At the HSE06 level, monoclinic CrCs₄S₃Se (No. 8) shows a calculated band gap of 2.23 eV.
According to PBEsol, monoclinic Ag₂W₃(0 0 1) surface (No. 12) (7.9 Å thick film) has a calculated band gap of 0.00 eV.
According to r2SCAN, tetragonal BaPdSn₃(1 0 0) surface (No. 107) (9.8 Å thick film) (remark: doubtful) has a density of states within about 0.2 eV of the Fermi level of 0.412 states/eV per atom.
At the HSE06 level, Co2PtNi2Al5 (P4/mmm) (remark: doubtful: it includes the strain energy of another functional's geometry) shows a formation energy of -0.67 eV/atom.
At the MS-PBEl level, a V_O[0] center (site 3 of 4) in monoclinic HfMgO₇Ti₂ (No. 5) (33-atom supercell, referenced to the pure elements) (remark: doubtful: it includes the strain energy of another functional's geometry) shows a formation energy of 5.63 eV.
At the PBEsol level, Nb2Co2Cu (P4/mbm) shows an elastic constant C33 of 273.4 GPa, an elastic constant C44 of 88.45 GPa, a highest zone-centre vibration of the computed cell of 318.6 cm⁻¹, a Poisson's ratio (Hill average) of 0.355, a longitudinal speed of sound in a polycrystal of 5.778 km/s and a transverse speed of sound in a polycrystal of 2.737 km/s.
At the HSE06 level, a P_S center (site 1 of 3) in a sheet of AlInS₃ (on 1 of 24 sublattice sites) (remark: doubtful) shows an electron affinity of 5.19 eV.
According to PBEsol, a Si_C center in tetragonal CHf₃N₂Nb (No. 107) (on 1 of 5 sublattice sites) has a substitution energy of 4.04 eV.
According to HSE06, ZnSbTe2Cl (C2/m) has a density of 5.370 g/cm³, a mean distance to the nearest neighbour of 2.743 Å, a lattice constant a of 14.06 Å, a lattice constant b of 4.055 Å, a lattice constant c of 10.38 Å and a β of the conventional cell of 93.31 °.
According to r2SCAN, a Co_Pt center (site 2 of 5) in tetragonal NbPt₁₂Zn₃ (No. 123) (on 1 of 24 sublattice sites) (remark: doubtful) has a net spin moment of the cell of 3.165 μB.
According to r2SCAN+D4, BaSb (P-62m) has a calculated widest gap near the Fermi level of 0.450 eV and a calculated gap between filled and empty levels of 0.450 eV.
According to PET-OMat-S (machine-learned potential), a Sn_Pd center in pyrite-type palladium diselenide (on 1 of 8 sublattice sites) has a substitution energy of 0.61 eV.